Computed values

Crystal, System, Method, Remark, Result
amorphous In-Ga-Zn oxide (In:Ga:Zn = 1:3:2), "Ga atom (bonded to 4 O; 2.31 Å from the defect) at an O vacancy holding one H (charge +1; as H on metal; the missing O was bonded to 1 In and 3 Ga; nearest metals Ga at 1.6 Å, Ga at 2.3 Å, In at 2.4 Å, Ga at 2.5 Å and Ga at 3.1 Å)", DFT (r2SCAN), such values missed their lab check; a learned potential made the glass, ⁷¹Ga quadrupolar coupling constant C_Q 37.1 MHz; η (EFG) 0.52
gaseous BeMe2, name: dimethylberyllium, B2GP-PLYP-D3(BJ)//ωB97X-D3(BJ), not checked against measurements, vertical ionization energy 10.49 eV; adiabatic ionisation potential (AIP) 9.90 eV
wurtzite ZnO with 4.17% Mg on the cation sublattice, "stress-free, one quasi-random Zn46Mg2O48 cell, uniform polarization reversal through the layered hexagonal structure", DFT-LDA, not checked against measurements, "activation barrier for ferroelectric switching 115.6 meV per formula unit; ΔE between final and initial polarization states, E_final − E_initial, with dopants kept on their original sites 0.0 meV per formula unit"
InGaZnO4 (R3m) with Ta on 11.1% of the In sites (1.4×10²¹ cm⁻³), "crystal with Ga and Zn in separate layers, periodic array of neutral dopants, at the undoped r2SCAN lattice, no spin-orbit coupling", LAK on r2SCAN geometries, not checked against measurements; its carriers are neither clearly free nor bound, mean energy of the second-lowest Ta d level in the conduction band (above the valence band edge) 3.94 eV; bottom of the second-lowest Ta d level in the conduction band (above the valence band edge) 3.78 eV; top of the second-lowest Ta d level in the conduction band (above the valence band edge) 4.41 eV; filling of the second-lowest Ta d level in the conduction band 0.0 %; share on Ta of the second-lowest Ta d level in the conduction band 61 %